Calculated properties

TiWCN (#8) by SCAN → V/N 10.0 Å³ per atom
V2RuFe (P4/mmm), +1.6% biaxial strain in the (100) plane, other dimensions held by LAK (remark: doubtful) → D(E) averaged from about 0.2 eV below to about 0.2 eV above E<sub>F</sub> 1.000 states/eV per atom, spin polarization near the Fermi level -9.47 %, maximum local spin moment 2.485 μB
γ′-NbCo<sub>3</sub>, at 7.5 GPa by PBEsol → theoretical bandgap energy 0.00 eV
CsAuBr2Cl (Cm), ε_biax = -1% in the (100) plane by PET-OMat-S+D3(BJ) (machine-learned potential) → E(ε) − E(0) 0.693 meV per atom, half-trace of the in-plane stress tensor (compression negative) -0.330 GPa